DFT results

formula	symmetry	theory	result
Li2SnGeBr6	R3	r2SCAN+rVV10	electron effective mass in the ab plane 1.2 m₀; me* along c 0.98 m₀
cubic FeSrY₃	Pm3̄m	r2SCAN	saturation magnetisation μ_0M_s 0.009 T; DOS spin polarization at EF 32 %
monoclinic MnSe₄TiV	Cm	r2SCAN	effective mass of electrons 1.30 m₀
LaGaGe	P3m1	r2SCAN	unscreened intraband plasma energy 2.08 eV; smallest eigenvalue of the unscreened plasma frequency tensor 1.83 eV; energy of the lowest-lying plasmon 13.16 eV; solar absorptivity of the opaque material 48 %; light transmittance τv of a 10 nm layer 24 %; width of the hyperbolic region 0.00 eV
tetragonal CuHf₂Nb	P4/mmm	r2SCAN	ε″ (interband, 0.5 eV) 63; ε″ (interband, 0.75 eV) 52; ε″ (interband, 1 eV) 43; ε″ (interband, 1.25 eV) 33; ε″ (interband, 1.5 eV) 20; ε″ (interband, 2 eV) 16
tetragonal Bi₄GeY₅	I4/m	r2SCAN+rVV10	worst-axis ρ0λ 37.2 ×10⁻¹⁶ Ω m²
tetragonal AgCo₂Zn₉	P4/mmm	r2SCAN	first-neighbor distance r(Co–Zn) 2.55 Å; NN Zn–Zn separation 2.57 Å; first-neighbor distance r(Ag–Zn) 2.69 Å
triclinic Ag₃Li₃P₂S₈	P1	r2SCAN	energy spacing of the two uppermost valence bands 0.14 eV